Simulation summary

amorphous HfO<sub>2</sub> with 6.7 OH per 100 Å² of surface, reaction O-H* + HfCl4 → O-HfCl3* + HCl at a full inhibitor layer of benzoic acid (bound by PhCOOH + OH* → C7H5O2* + H2O; 5.0 per nm²), supercell area 1.19 nm², p<sub>gas</sub> = 10 Pa; transition-state theory on rev-vdW-DF2//r2SCAN+rVV10 (remark: not checked against measurements; from a constrained structure, not a true saddle; one patch of a glass that a learned potential made; the final products' energy is unknown; with estimated vibrations); log₁₀ of the net reaction rate per surface site (s⁻¹) at 150 °C, side reactions ignored -47.2; log₁₀ of the net reaction rate per surface site (s⁻¹) at 250 °C, side reactions ignored -38.4; log₁₀ of the net reaction rate per surface site (s⁻¹) at 350 °C, side reactions ignored -32.4